compound; symmetry; theory; result
HfTi2S; Cmcm; DFT-r2SCAN; "interband ε2 (3 eV) 16; interband ε2 (5 eV) 8.9"
BaCoRhGe2; I-4m2; DFT-r2SCAN; "electrons per atom (filled shells, Ge 4s) 1.6; band centre from the Fermi level (filled shells, Ge 4s) -8.90 eV; electrons per atom (filled shells, Ge 4p) 3.1; band centre from the Fermi level (filled shells, Ge 4p) -3.07 eV"
PuNi; Cmcm; DFT-r2SCAN; "sizes of spin moments (with spin-orbit coupling, Pu) 4.56 μB; sizes of spin moments (with spin-orbit coupling, Ni) 0.14 μB; net spin moment (with spin-orbit coupling) 5.25 μB per formula unit"
SrYSe2; R-3m; r²SCAN+rVV10; bulk modulus 65 GPa